{"formula": "Zr2Al2O7 in the amorphous state", "case": "one Ar atom, at one cell's bottleneck, in a ring of 2 Al, 3 Zr and 5 O atoms, centred 1.29 Å from the nearest atom of the undisturbed glass, closest contact Ar to O 2.43 Å, at the transition state", "xc": "r2SCAN+rVV10", "remark": "a learned potential made the glass; bonds of the glass change; a lower path may be missing", "Bader charge on Ar [e]": -0.08, "greatest distance moved by any atom of the glass [Å]": 1.26, "energy cost of deforming the glass [eV]": 3.24, "locked-in strain energy following removal of the guest species [eV]": 0.06}
{"formula": "Ru2Al3", "sg": "I4/mmm", "case": "Ar trapped at a vacancy of Al, the lowest of the inequivalent Al sites, Ar next to 5 Ru and 9 Al", "xc": "r2SCAN meta-GGA", "Bader charge on Ar [e]": -0.29, "Ar Bader volume [Å³]": 14.1}
{"formula": "MgSiO3 in the amorphous state", "case": "one Ar atom, at one cell's bottleneck, in a ring of 3 Mg, 3 Si and 6 O atoms, centred 2.03 Å from the nearest atom of the undisturbed glass, closest contact Ar to O 2.60 Å, at the transition state", "xc": "r2SCAN+rVV10", "remark": "a learned potential made the glass; bonds of the glass change; one of the path's saddles is unconfirmed, so the barrier may be too low; a lower path may be missing", "Bader charge on Ar [e]": -0.06, "greatest distance moved by any atom of the glass [Å]": 1.96, "energy cost of deforming the glass [eV]": 2.92}